Calculated properties

When CaZn2P2 (P-3m1) (-3% uniaxial strain along [0001]) is calculated with DFT-PBEsol, the total energy per atom referenced to zero strain is 6.412 meV atom⁻¹ and the uniaxial stress (tension positive) is -3.591 GPa.
When Te2V2O9 (Fdd2) (+3% biaxial strain in the (001) plane, other dimensions held) is calculated with PET-OMat-S (machine-learned potential), the total energy per atom referenced to zero strain is 4.137 meV atom⁻¹ and the direction-averaged in-plane stress σ_ip (positive for tension) is 1.411 GPa.
We ran DFT-PBEsol on Ca2FeMoO6 (P21/c) (+1.5% biaxial strain in the (010) plane) (remark: doubtful) and found that its total energy per atom referenced to zero strain is 4.053 meV atom⁻¹ and its direction-averaged in-plane stress σ_ip (positive for tension) is 4.213 GPa.
When Cd2SSe (P-4m2) (+3% biaxial strain in the (001) plane, other dimensions held) is calculated with RPBE, the total energy per atom referenced to zero strain is 13.35 meV atom⁻¹ and the direction-averaged in-plane stress σ_ip (positive for tension) is 2.457 GPa.
When LiMg6InO8 (P4/mmm) (+1.5% biaxial strain in the (110) plane, other dimensions held) is calculated with LAK (remark: doubtful: it includes the strain energy of another functional's geometry), the total energy per atom referenced to zero strain is 11.00 meV atom⁻¹.
When a sheet of WMoS4 (+2% uniaxial strain along a shortest lattice vector) is calculated with Stillinger-Weber (force field), the total energy per atom referenced to zero strain is 3.757 meV atom⁻¹ and the σ_2D (uniaxial, tensile positive) is 2.107 N/m.
We ran GFN1-xTB (tight binding) on Sn7Si5 (P3m1) (-2% biaxial strain in the (0001) plane) and found that its total energy per atom referenced to zero strain is 5.732 meV atom⁻¹ and its direction-averaged in-plane stress σ_ip (positive for tension) is -1.478 GPa.
When wurtzite AlN (+1.6% biaxial strain in the (10-10) plane) is calculated with MEAM (force field), the total energy per atom referenced to zero strain is 4.887 meV atom⁻¹ and the direction-averaged in-plane stress σ_ip (positive for tension) is 4.551 GPa.
When MgZn2In2O6 (R3m) (+0.8% biaxial strain in the (0001) plane) is calculated with DFT-PBE, the total energy per atom referenced to zero strain is 1.297 meV atom⁻¹ and the direction-averaged in-plane stress σ_ip (positive for tension) is 1.995 GPa.
When K2MgH4 (I4/mmm) (+3.6% biaxial strain in the (001) plane) is calculated with DFT-PBEsol, the total energy per atom referenced to zero strain is 6.527 meV atom⁻¹ and the direction-averaged in-plane stress σ_ip (positive for tension) is 1.768 GPa.
When ZnTe (F-43m) (-1% biaxial strain in the (001) plane) is calculated with DFT-PBE, the total energy per atom referenced to zero strain is 1.243 meV atom⁻¹ and the direction-averaged in-plane stress σ_ip (positive for tension) is -0.618 GPa.
We ran DFT-PBE on CaCdGeP2 (P63mc) (+2% uniaxial strain along [11-20]) and found that its total energy per atom referenced to zero strain is 2.245 meV atom⁻¹ and its uniaxial stress (tension positive) is 1.485 GPa.